Simulation summary

[DD-PBE0 on HSE06 geometries] m-HfO2, S–Ba defect pair (S_{O}–Ba_{Hf}), charge -1, spin 1/2, on the O site with 3 Hf at a mean 2.08 Å, about C1 symmetry, nucleus: Hf with 7 O at 2.05 to 2.29 Å, 3.39 Å from the atom with the most spin (remark: this charge is never the stable one): atomic spin population (Voronoi partitioning) = -0.005 electrons